At the r2SCAN level, a (100)-oriented film of iridium monoboride (t ≈ 8 Å, outermost Ir atoms replaced with Co) (remark: doubtful) shows a work function Φ of 4.86 eV.